Computed values

Calculations on three-coordinate Sb bonded to three Si atoms in place of a dangling-bond C near the boundary between SiO<sub>2</sub> and the ±(0001) faces of 4H-SiC (1.0 Å inside 4H-SiC from interface 2, SiO<sub>2</sub>/4H-SiC on the (000-1) C face) with TASK (remark: one site in one model; one charge is only metastable; its depth differs with its charge; the same calculation in HSE06 missed its lab check) yield a (+2/+1) charge transition level above the VBM of 4H-SiC of -0.33 eV.